Calculated properties

| Formula | Case | Functional | Remark | ΔE_seg (reference: solute at its most stable site in bulk Ru, negative = favourable) [eV] |
|---|---|---|---|---|
| N interstitial solute at the 70° (10 -6 -4 1)/(8 -6 -2 -9) asymmetric GB in hcp-Ru | site ranked 67 of 130 from the most stable by a learned potential, 0.99 solute atoms per nm² | DFT (r2SCAN) | not checked against measurements | -0.64 |